Simulation summary

[DFT-PBEsol] W3Mo4 (space group #12), (110) facet, 8.6 Å thick film: density of states within about 0.2 eV of the Fermi energy = 0.871 states/eV per atom
[DFT-PBE] CSi2 (space group C2/m), (010) surface, 6.5 Å film: density of states within about 0.2 eV of the Fermi energy = 0.236 states/eV per atom
[DFT (LDA)] ZrTiBr2 (space group P3m1): density of states within about 0.2 eV of the Fermi energy = 0.607 states/eV per atom, mean carrier speed at the Fermi energy = 1.835 10⁵ m/s
[DFT (LDA)] columbium carbide (space group #216), (110) facet, 3.4 Å thick film: density of states within about 0.2 eV of the Fermi energy = 1.016 states/eV per atom
[DFT-PBE] Ta2AsP (space group #44), (100) facet, 10.1 Å thick film: density of states within about 0.2 eV of the Fermi energy = 0.441 states/eV per atom
[r2SCAN+SOC] Th2Al (space group #140), (101) facet, 13.5 Å thick film: density of states within about 0.2 eV of the Fermi energy = 1.079 states/eV per atom
[DFT (LDA)] molybdenum, (110) facet, 13.4 Å thick film: density of states within about 0.2 eV of the Fermi energy = 0.788 states/eV per atom
[RPBE] CrB-type CaSi (space group Cmcm), (001) surface, 9.7 Å film (remark: doubtful): density of states within about 0.2 eV of the Fermi energy = 0.245 states/eV per atom